Calculated properties

Formula  Space group  Method  Result
Sc2MnFeAu8  I4/mmm  PET-OMat-S (machine-learned potential)  wavenumber of the lowest-lying optical phonon at the Brillouin zone centre (negative if imaginary) 40.43 1/cm
rhombohedral Rb₃LaCl₆  R3̄  SevenNet-0 (machine-learned potential)  enthalpy of formation -2.2 eV per atom